Simulation summary

At the RPBE//rev-vdW-DF2 level, the elementary step BBr3* + * → BBr2* + Br* on W(110) (remark: the saddle is mainly another motion than the bond's breaking) shows an activation energy from the adsorbed reactant of 0.12 eV and a transition-state energy relative to the gas-phase reactant of 0.21 eV.

At the rev-vdW-DF2 level, on Ru(0001), the step Ru(CH2C(CH)CH2)(a) → Ru(a) + CH2C(CH)CH2(a) (remark: this method missed its lab check) shows an activation energy from the adsorbed reactant of 0.71 eV.

At the optB88-vdW//rev-vdW-DF2 level, the reaction Rh(C2H5)(CO)2* → Rh(CO)2* + C2H5* on Rh(111) (remark: the same calculation in rev-vdW-DF2 missed its lab check) shows an activation energy from the adsorbed reactant of 0.45 eV.

At the r2SCAN+rVV10//rev-vdW-DF2 level, the reaction SiI2CH3* → CH3* + SiI2* on Si-terminated tetragonal WSi2(112) (remark: the same calculation in rev-vdW-DF2 missed its lab check; only an estimate, as no saddle converged) shows an activation energy from the adsorbed reactant of 1.06 eV.

At the rev-vdW-DF2 level, the reaction MoCp(CO)2* → Mo(CO)2* + (Cp)* on Mo(111) (remark: this method missed its lab check; DFT didn't follow the whole path) shows an activation energy from the adsorbed reactant of 1.31 eV.

According to RPBE//rev-vdW-DF2, H loss from cyclo[CCHCHCHCH]* to the surface, giving cyclo[CCCHCHCH]* + H*, on Ni/Si-terminated NiSi(111) has an activation energy from the adsorbed reactant of 0.88 eV.

According to rev-vdW-DF2, the reaction Ir(CO)3* → Ir(CO)2* + CO* on Ir(111) (remark: this method missed its lab check) has an activation energy from the adsorbed reactant of 0.08 eV.

At the rev-vdW-DF2 level, the splitting of adsorbed SiC into C and Si adatoms on Al/Ni-terminated NiAl(110) (remark: this method missed its lab check) shows an activation energy from the adsorbed reactant of 0.76 eV.

At the optB88-vdW//rev-vdW-DF2 level, CH2C(C)CH2(ads) → CH2CC(ads) + CH2(ads) on Al-terminated theta-CuAl2(001) (remark: the same calculation in rev-vdW-DF2 missed its lab check; the surface itself rearranges) shows an activation energy from the adsorbed reactant of 1.62 eV.

At the rev-vdW-DF2 level, the reaction SiHF* → SiF* + H* on Mo/Si-terminated tetragonal MoSi2(110) (remark: this method missed its lab check) shows an activation energy from the adsorbed reactant of 0.64 eV.

According to rev-vdW-DF2, the reaction PO* → O* + P* on Si-terminated IrSi(011) (axes b < a < c) (remark: this method missed its lab check) has an activation energy from the adsorbed reactant of 1.33 eV.

According to optB88-vdW//rev-vdW-DF2, the reaction H2* → 2 H* on Si-terminated ZrSi2(021) (axes c < a < b) (remark: the same calculation in rev-vdW-DF2 missed its lab check) has an activation energy from the adsorbed reactant of 0.37 eV and a transition-state energy relative to the gas-phase reactant of 0.26 eV.